First-principles data

Compound	Case	Theory	Remark	Result
O-site vacancy in an amorphous InGaZnO4 model cooled at 3 K/ps	-	DD-PBE0	a learned potential made the glass; may be too deep; leaves out levels buried in the valence band; some of its traps are shallow in r2SCAN, and may ionise in a larger cell	site-to-site spread (SD) of the occupied defect Kohn-Sham eigenvalue, charge state 0 0.41 eV
amorphous HfO2 with 6.7 OH per nm²	reaction O-H* + Si(nPr)(OMe)3 → O-Si(nPr)(OMe)2* + MeOH (Si(nPr)(OMe)3 = trimethoxy(propyl)silane), 1.19 nm² cell, gas at 10 Pa	transition-state theory on optB88-vdW//r2SCAN+rVV10	r2SCAN+rVV10 missed its lab check on sticking probabilities; one patch of a glass that a learned potential made	activation energy of the reaction from the adsorbed state, from the local Arrhenius slope at 250 °C 0.69 eV; log10(k/s⁻¹) from the adsorbed state at 250 °C 4.3; log10 γ (γ = reaction probability per collision) at 250 °C -2.4
single Ru adatom at an A step (with a square microfacet), with Ag in every third site of its edge, of Ru(0001)	-	transition-state theory on r2SCAN+rVV10 with PBEsol's prefactor	this method missed its lab check on barriers; the adatom is metastable, as it's lower once it enters or rearranges the surface; the slab's magnetism may be an artefact; the added element's arrangement is assumed	hopping rate per path along the step edge, at its foot, at 25 °C 1.9e-11 s⁻¹; hopping rate per path along the step edge, at its foot, at 100 °C 9.7e-07 s⁻¹; hopping rate per path along the step edge, at its foot, at 250 °C 0.23 s⁻¹; hopping rate per path along the step edge, at its foot, at 400 °C 220 s⁻¹
amorphous SiO2 with 4.1 OH per nm²	etch step (*O)SiF3 + HBr(g) → *OH + SiBrF3(g) (HBr breaking the last Si-O back bond; once the site has reacted with 2 HF), at the Si that starts bonded to F at 1.56, F at 1.57, F at 1.57 and O at 1.60 Å, whose 1.60 Å bond breaks, 1.45 nm² cell	rev-vdW-DF2//r2SCAN+rVV10	r2SCAN+rVV10 missed its lab check on barriers; a lower path may exist; one patch of a glass that a learned potential made; one site of one small amorphous model; the surface is metastable, as it has a lower form	activation barrier relative to the adsorbed reactants 1.18 eV; barrier height relative to the separated reactants 0.82 eV; E(TS) − E(adsorbed products) 0.68 eV
the reaction HBr* → Br* + H* on Mo(110) precovered with 8.0 N per nm²	1.12 nm² cell	harmonic transition-state theory on rev-vdW-DF2	this method missed its lab check on clean surfaces' barriers; the layer rearranges into a higher form than its reference, and a lower one may exist; the barrier may be far too high, as the top wasn't joined to the reactant; no saddle, as the path falls straight to the products	log10 of the rate constant of the forward reaction in s⁻¹ at 200 °C 8.1; log10 of the rate constant of the forward reaction in s⁻¹ at 300 °C 9.1; log10 of the rate constant of the forward reaction in s⁻¹ at 400 °C 9.7; log10 of the reverse reaction rate per site in s⁻¹ at unit coverages and 300 °C -0.8
cation-anion co-doped m-HfO2 (P21/c), La on 6.25% of cation sites, F on 3.12% of anion sites	zero pressure, one Hf30La2O62F2 SQS	HSE06	not checked against measurements	calculated band-gap energy (counting any defect levels) 5.84 eV